| crystal | symmetry | system | theory | remark | result |
|---|---|---|---|---|---|
| amorphous Ta2O5 with 4.7 OH per nm², carrying the product of O-H* + Ru(dmbd)(CO)3 → O-Ru(CO)3(dmbd·H)* | - | reaction Ru(CO)3(dmbd·H)* + H2 → RuH(CO)3* + dmbd·H2, 1.27 nm² cell | r2SCAN+rVV10 | one patch of a glass that a learned potential made; the precursor's own reaction is doubtful; the slab has a lower form | length of the new Ru-H bond in the product 1.62 Å |
| Rh(hfac)(CO)2 adsorbed on Rh(111) | - | hfac: hexafluoroacetylacetonate | rev-vdW-DF2 | - | longest C-C bond length within the adsorbate 1.54 Å; longest C-F bond length within the adsorbate 1.36 Å |
| defect complex V_O + 2 F near the heterointerface of an amorphous HfO₂ film on amorphous In₂O₃ | - | 5.4 Å from interface 1 on the amorphous HfO₂ side | r2SCAN meta-GGA | one site in one model; shallow levels aren't counted | stable charge across the gap of amorphous In2O3 0.00 e |
| gaseous IrI3⁺ | - | cation of: iridium triiodide | ωB97M-V//ωB97X-D3(BJ) | a ground state's spin is unsure | ground-state spin multiplicity 4 |
| Si(100)-(2×1):H with one H per dimer atom | - | reaction RuCp2 → Ru(C5H5)* + C5H5* (with further changes of bonds, opening one of the surface's Si-Si bonds; RuCp2 = bis(cyclopentadienyl)ruthenium), supercell area of 1.18 nm² | rev-vdW-DF2//r2SCAN+rVV10 | not checked against measurements; other bonds change too | reaction energy (from the separated reactants to the adsorbed products) 1.41 eV |
| Nb_Zr in free-standing monolayer 1T-ZrSe₂ | - | - | HSE06 hybrid DFT | such sites, shapes and spins missed their lab check | net spin moment (charge +1) 0.0 μB; net spin moment (charge 0) 1 μB; distance from the Nb atom to its nearest neighbour, Se (charge 0) 2.59 Å; Bader charge of the Nb atom (charge 0) 1.74 e; net spin moment (charge -1) 2 μB; distance from the Nb atom to its nearest neighbour, Se (charge -1) 2.66 Å |
| B-Nb2O5 | C2/c | As on Nb's site, in the growth that favours it most, with chemical potentials relative to the elements of -2.35 eV for As and -7.36 eV for Nb | r2SCAN with HSE06 band edges | not checked against measurements | formation energy with Fermi level at valence band top (charge -2) 8.01 eV; formation energy with Fermi level in mid gap 1.60 eV |
| bare Cu(111) | - | H2O adsorbed on a full inhibitor layer of methanethiol (bound by MeSH → CH3S* + ½ H2; 6.1 per nm²), 1.48 nm² cell | r2SCAN+rVV10 | this method missed its lab check on layers' densities and losses | molecular adsorption energy (negative if bound) -0.30 eV |
| amorphous SiO₂ with 4.1 OH/nm² | - | reaction C3H9Si* + H2O → C3H10OSi + H* at a full inhibitor layer of (dimethylamino)trimethylsilane (bound by SiMe3(NMe2) + H* → SiC3H9* + C2H7N; 2.8 per nm²), at a gas pressure of 10 Pa, in a 1.45 nm² simulation cell | transition-state theory on optB88-vdW//r2SCAN+rVV10 | r2SCAN+rVV10 missed its lab check on layers' densities and losses; one patch of a glass that a learned potential made; the slab has a lower form | Arrhenius activation energy of the reaction from the adsorbed state (250 °C) 1.67 eV; log10 of the rate constant of the reaction from the adsorbed state in s⁻¹ (250 °C) -4.6; log10 of the reverse rate constant in s⁻¹ (250 °C) -1.3; log10 of the rate constant of desorption of the gaseous product in s⁻¹ (250 °C) 11.9; log10 of the reaction probability per collision (250 °C) -15.5 |
| Si₀.₅Ge₀.₅(100)-(2×1) with its dimer atoms each bearing one Cl | - | etch step (*Ge)2GeCl2 + Cl2(g) → (*Ge)GeCl3 + *GeCl (Cl2 breaking the Ge-Ge back bond; once the site has reacted with 1 Cl2), at a site where one Ge atom starts bonded to Cl at 2.14, Cl at 2.25, Ge at 2.43, Ge at 2.53 Å, 1.22 nm² cell | transition-state theory on r2SCAN+rVV10 | this method missed its lab check on barriers; a lower path may exist; includes the strain of a crowded layer; one random arrangement of the alloy | log10 of the rate of crossing the barrier in s⁻¹ (from the gas at 1 Torr, per free site, 25 °C) -3.2; log10 of the rate of crossing the barrier in s⁻¹ (from the gas at 1 Torr, per free site, 250 °C) -0.8; log10 of the rate of crossing the barrier in s⁻¹ (from the gas at 1 Torr, per free site, 600 °C) 0.6; log10 of the rate constant of crossing the barrier in s⁻¹ (from the adsorbed state, 25 °C) 3.9; log10 of the rate constant of crossing the barrier in s⁻¹ (from the adsorbed state, 250 °C) 7.2 |
| initially bare wurtzite ZnO(10-10), after replacing 3.0 O per nm² by 2 Cl each | - | 1.34 nm² cell | r2SCAN+rVV10 | a rebuilt layer, which a real surface needn't reach | shift of the vacuum level from the unmodified surface (against the potential deep in the slab) 0.45 eV |
| Si–N bond cleavage in Si(NH₂)₂(OH)-NHSiH₃ (silicon nitride cluster model) via acid hydrolysis with aqueous H₃O⁺ | - | associative pathway, 3 additional explicit waters, etchant concentration 1 mol/L | LC-ωPBE-D3(BJ)/SMD//B3LYP-D4 | this method missed its lab check | Gibbs energy of the third intermediate relative to the separated reactants (adduct, 25 °C) -29.3 kJ/mol; Gibbs energy of the fourth transition state relative to the separated reactants (2 H transfers, 25 °C) -15.9 kJ/mol; Gibbs energy of the fourth intermediate relative to the separated reactants (adduct, 25 °C) -77.1 kJ/mol; Gibbs energy of the fifth transition state relative to the separated reactants (Si-N breaks, 25 °C) -50.4 kJ/mol; Gibbs energy of the product complex relative to the separated reactants (25 °C) -103.3 kJ/mol |
| zinc-blende GaP | - | vacancy on the Ga sublattice, ground-state configuration in each charge state | DD-r2SCAN | not checked against measurements | relaxation volume (charge -1, Fermi level at the valence band top) -8.0 Å³; relaxation volume (charge -1, Fermi level at the conduction band bottom) -5.2 Å³; slope of the formation energy with tensile biaxial strain in the (001) plane (charge -1, Fermi level at the valence band top, minimum over orientations) 19 meV/%; slope of the formation energy with tensile biaxial strain in the (001) plane (charge -1, Fermi level at the valence band top, maximum over orientations) 68 meV/%; slope of the formation energy with tensile strain under uniaxial stress along [110] (charge -1, Fermi level at the valence band top, minimum over orientations) -18 meV/%; slope of the formation energy with tensile strain under uniaxial stress along [110] (charge -1, Fermi level at the valence band top, maximum over orientations) 37 meV/% |
| reduced-density amorphous InGaZnO₄ (ρ = 5.53 g cm⁻³) | - | O atom (bonded to 2 In and 1 Ga; 2.93 Å from the defect) at an O vacancy (charge 0; the missing O was bonded to 1 In, 1 Ga and 1 Zn; nearest metals Zn at 1.4 Å, Ga at 1.7 Å, In at 1.9 Å, Zn at 2.8 Å and Zn at 3.4 Å) | LAK on r2SCAN geometries | such values missed their lab check; a learned potential made the glass | quadrupole coupling C_Q of ¹⁷O 5.36 MHz |
| Si-site Cl at the (131) twin boundary in the C54 phase of TiSi₂ | - | 1 solute atom per 0.73 nm², axes chosen with a < b < c | RPBE | not checked against measurements | segregation energy from a substitutional site in bulk TiSi2 (negative if bound) (most stable site) -0.37 eV |
| the Σ5 (001) twist grain boundary in diamond-cubic C | - | - | r2SCAN meta-GGA | not checked against measurements | work of separation to the crystal's plain, relaxed faces 12.91 J/m²; work of cleaving the perfect crystal on the boundary's planes 17.80 J/m² |
| ion-pair production in the gas phase (e + IrO₂(OH) → IrO₂⁺ + OH⁻ + e) | - | - | ωB97M-V//ωB97X-D3(BJ) | not checked against measurements | thermochemical threshold energy at 0 K 12.37 eV |
| gas-phase dissociation ZrCp2Me → ZrCp2 + CH3 | - | - | r2SCAN-D4//ωB97X-D3(BJ) | not checked against measurements | bond dissociation energy at 0 K 2.68 eV |
| one F atom replacing one O atom in amorphous In-Zn oxide (In:Zn atomic ratio 1:2) | - | oxygen site, original nearest neighbors: Zn 1.88 Å, In 2.03 Å, In 2.05 Å | HSE06 (relaxed in HSE06) | a learned potential made the glass; not checked against measurements; one site in one model | reaction energy of filling the O vacancy (negative if favourable) (from ½F2, charge 0 when empty and +1 when filled, Fermi level at the conduction band minimum) -3.65 eV; reaction energy of filling the O vacancy (negative if favourable) (from ½F2, charge +2 when empty and +1 when filled, Fermi level at the conduction band minimum) -4.79 eV |
| amorphous HfO₂ with 6.7 OH groups/nm² | - | Cl atom (in Cl4MoO; bonded to Mo; one of 3 alike) of reacted MoOCl4 (split into Cl3MoO (on O) and Cl (on Hf)), surface concentration Γ = 0.84 nm⁻² | r2SCAN on r2SCAN+rVV10 geometries | one small patch, and a learned potential made the glass; other products may be lower; less sure, as electrons probably drifted into a level that the hole pulls down | Bader charge of Cl (with the core hole, counting its charge) 0.12 e; adsorbate's gain of Bader electrons with the core hole (which overstates the charge transfer) 0.26 |
| gas-phase dissociative electron attachment e⁻ + nPrCHO → CH3CH2CHCHO + H⁻ | - | parent molecule: butanal | B2GP-PLYP-D3(BJ)//ωB97X-D3(BJ) | not checked against measurements | thermochemical threshold energy at 0 K 3.25 eV |
| gas-phase reaction La(OiPr)3 → La(OH)(OiPr)2 + propene | - | - | r2SCAN-D4//PBE0-D3(BJ) | not checked against measurements | activation enthalpy at 298 K (one step) 263.1 kJ/mol |
| orthorhombic Si₂N₂O | Cmc2₁, no. 36 | vacancy on the N sublattice, charge +1, atom: N with 3 Si at 1.70 to 1.75 Å, 2.7 Å from the defect | PBEsol ΔSCF on r2SCAN geometries | such values missed their lab check | core-level N 1s binding-energy shift (relative to the perfect crystal) 0.82 eV |
| clean m-WO₃(001) | - | surface O atom (bonded to 2 W; 2.2 Å below the surface's top heavy atom; one of 8 alike) | r2SCAN+rVV10 | - | shortest bond length O-W 1.90 Å; longest bond length O-W 1.91 Å |